When Cr5 Cs1 S8 in C2/m is calculated with DFT (r2SCAN), the max. phonon frequency is 379 1/cm, the highest zone-center longitudinal optical phonon frequency is 375 1/cm, the mean vibrational frequency is 237 1/cm, the ΘD from the first moment of the phonon DOS is 455 K, the largest gap in the vibrational density of states (VDOS) is 0 1/cm and the energy of zero-point lattice vibrations is 44.1 meV/atom.

We ran DFT (r2SCAN) on B2 C2 Mg1 in Pnnm and found that its max. phonon frequency is 1275 1/cm, its highest zone-center longitudinal optical phonon frequency is 1275 1/cm, its mean vibrational frequency is 664 1/cm, its ΘD from the first moment of the phonon DOS is 1274 K, its largest gap in the vibrational density of states (VDOS) is 0 1/cm and its energy of zero-point lattice vibrations is 123.5 meV/atom.

When C8H8N2Na2O14U in P-1 is calculated with r2SCAN+U, the max. phonon frequency is 3769 1/cm, the highest zone-center longitudinal optical phonon frequency is 3769 1/cm, the mean vibrational frequency is 836 1/cm, the ΘD from the first moment of the phonon DOS is 1603 K, the largest gap in the vibrational density of states (VDOS) is 1713 1/cm and the energy of zero-point lattice vibrations is 155.4 meV/atom.

We ran DFT (r2SCAN) on In3 O6 Sn1 in R-3 (remark: may be too low, without LO-TO splitting) and found that its max. phonon frequency is 587 1/cm.

When Ni2 O8 Sr1 V2 in I41cd is calculated with r2SCAN+U, the max. phonon frequency is 934 1/cm, the mean vibrational frequency is 378 1/cm, the ΘD from the first moment of the phonon DOS is 725 K, the largest gap in the vibrational density of states (VDOS) is 275 1/cm, the energy of zero-point lattice vibrations is 70.3 meV/atom and the gravimetric heat capacity at constant volume (298 K) is 0.558 J/g·K.

We ran r2SCAN+U on AgMnV2O7 in C2 and found that its max. phonon frequency is 928 1/cm, its highest zone-center longitudinal optical phonon frequency is 927 1/cm, its mean vibrational frequency is 367 1/cm, its ΘD from the first moment of the phonon DOS is 704 K, its largest gap in the vibrational density of states (VDOS) is 106 1/cm and its energy of zero-point lattice vibrations is 68.2 meV/atom.

When Cr1 O4 Sn1 in C2/m is calculated with r2SCAN+U (remark: may be too low, without LO-TO splitting), the max. phonon frequency is 793 1/cm.

We ran r2SCAN+U on K2V3O8 in P4bm and found that its max. phonon frequency is 1051 1/cm, its highest zone-center longitudinal optical phonon frequency is 1045 1/cm, its mean vibrational frequency is 366 1/cm, its ΘD from the first moment of the phonon DOS is 702 K, its largest gap in the vibrational density of states (VDOS) is 201 1/cm and its energy of zero-point lattice vibrations is 68.1 meV/atom.

When Co1 La1 O6 Se1 in P312 is calculated with r2SCAN+U, the max. phonon frequency is 743 1/cm, the highest zone-center longitudinal optical phonon frequency is 743 1/cm, the mean vibrational frequency is 410 1/cm, the ΘD from the first moment of the phonon DOS is 787 K, the largest gap in the vibrational density of states (VDOS) is 51 1/cm and the energy of zero-point lattice vibrations is 76.3 meV/atom.

When HgSe in Pnma is calculated with r2SCAN+rVV10, the max. phonon frequency is 197 1/cm.

We ran DFT (r2SCAN) on F5 Rb1 S1 in Pnma and found that its max. phonon frequency is 786 1/cm, its highest zone-center longitudinal optical phonon frequency is 786 1/cm, its mean vibrational frequency is 281 1/cm, its ΘD from the first moment of the phonon DOS is 540 K, its largest gap in the vibrational density of states (VDOS) is 90 1/cm and its energy of zero-point lattice vibrations is 52.3 meV/atom.

When Cu4 Se4 Ti1 in I-42m is calculated with DFT (r2SCAN), the max. phonon frequency is 341 1/cm, the highest zone-center longitudinal optical phonon frequency is 339 1/cm, the mean vibrational frequency is 158 1/cm, the ΘD from the first moment of the phonon DOS is 304 K, the largest gap in the vibrational density of states (VDOS) is 87 1/cm and the energy of zero-point lattice vibrations is 29.4 meV/atom.

When Mg1 O8 P2 Sn1 in C2/m is calculated with DFT (r2SCAN), the max. phonon frequency is 1283 1/cm, the highest zone-center longitudinal optical phonon frequency is 1283 1/cm, the mean vibrational frequency is 504 1/cm, the ΘD from the first moment of the phonon DOS is 968 K, the largest gap in the vibrational density of states (VDOS) is 198 1/cm and the energy of zero-point lattice vibrations is 93.8 meV/atom.

When Na5 O6 Os1 in C2/m is calculated with DFT (r2SCAN) (remark: may be too low, without LO-TO splitting), the max. phonon frequency is 737 1/cm.

We ran DFT (r2SCAN) on Ba2Cu(PO4)2 in C2/m and found that its max. phonon frequency is 1155 1/cm, its highest zone-center longitudinal optical phonon frequency is 1149 1/cm, its mean vibrational frequency is 430 1/cm, its ΘD from the first moment of the phonon DOS is 825 K, its largest gap in the vibrational density of states (VDOS) is 288 1/cm and its energy of zero-point lattice vibrations is 80.0 meV/atom.

When Ni2In-type MnPtGa is calculated with DFT (r2SCAN), the max. phonon frequency is 264 1/cm, the mean vibrational frequency is 143 1/cm, the ΘD from the first moment of the phonon DOS is 275 K, the largest gap in the vibrational density of states (VDOS) is 14 1/cm, the energy of zero-point lattice vibrations is 26.7 meV/atom and the gravimetric heat capacity at constant volume (298 K) is 0.223 J/g·K.

When Al5 S12 Y3 in Ia-3d is calculated with DFT (r2SCAN), the max. phonon frequency is 519 1/cm, the mean vibrational frequency is 250 1/cm, the ΘD from the first moment of the phonon DOS is 479 K, the largest gap in the vibrational density of states (VDOS) is 0 1/cm, the energy of zero-point lattice vibrations is 46.4 meV/atom and the gravimetric heat capacity at constant volume (298 K) is 0.553 J/g·K.

When Y4Te2SeS4 in C2/m is calculated with r2SCAN+rVV10, the max. phonon frequency is 331 1/cm, the highest zone-center longitudinal optical phonon frequency is 325 1/cm, the mean vibrational frequency is 169 1/cm, the ΘD from the first moment of the phonon DOS is 324 K, the largest gap in the vibrational density of states (VDOS) is 15 1/cm and the energy of zero-point lattice vibrations is 31.4 meV/atom.

When BiVO4 in Pbcn is calculated with DFT (r2SCAN), the max. phonon frequency is 905 1/cm, the highest zone-center longitudinal optical phonon frequency is 901 1/cm, the mean vibrational frequency is 351 1/cm, the ΘD from the first moment of the phonon DOS is 674 K, the largest gap in the vibrational density of states (VDOS) is 143 1/cm and the energy of zero-point lattice vibrations is 65.3 meV/atom.

When Cs1 Ga3 S5 in P21/c is calculated with r2SCAN+rVV10, the max. phonon frequency is 428 1/cm, the mean vibrational frequency is 207 1/cm, the ΘD from the first moment of the phonon DOS is 398 K, the largest gap in the vibrational density of states (VDOS) is 33 1/cm, the energy of zero-point lattice vibrations is 38.6 meV/atom and the gravimetric heat capacity at constant volume (298 K) is 0.402 J/g·K.

We ran DFT (r2SCAN) on Be1 K1 O4 P1 in Pna21 and found that its max. phonon frequency is 1257 1/cm, its highest zone-center longitudinal optical phonon frequency is 1257 1/cm, its mean vibrational frequency is 507 1/cm, its ΘD from the first moment of the phonon DOS is 973 K, its largest gap in the vibrational density of states (VDOS) is 205 1/cm and its energy of zero-point lattice vibrations is 94.4 meV/atom.

When Na2 O2 Pt1 in Immm is calculated with DFT (r2SCAN), the max. phonon frequency is 643 1/cm, the highest zone-center longitudinal optical phonon frequency is 643 1/cm, the mean vibrational frequency is 290 1/cm, the ΘD from the first moment of the phonon DOS is 557 K, the largest gap in the vibrational density of states (VDOS) is 44 1/cm and the energy of zero-point lattice vibrations is 54.0 meV/atom.

When KGaP4O12 in C2/m is calculated with DFT (r2SCAN), the max. phonon frequency is 1344 1/cm, the highest zone-center longitudinal optical phonon frequency is 1333 1/cm, the mean vibrational frequency is 520 1/cm, the ΘD from the first moment of the phonon DOS is 998 K, the largest gap in the vibrational density of states (VDOS) is 89 1/cm and the energy of zero-point lattice vibrations is 96.8 meV/atom.

We ran DFT (r2SCAN) on Al1 C1 Fe3 in R-3m and found that its max. phonon frequency is 748 1/cm, its mean vibrational frequency is 313 1/cm, its ΘD from the first moment of the phonon DOS is 601 K, its largest gap in the vibrational density of states (VDOS) is 237 1/cm, its energy of zero-point lattice vibrations is 58.3 meV/atom and its gravimetric heat capacity at constant volume (298 K) is 0.488 J/g·K.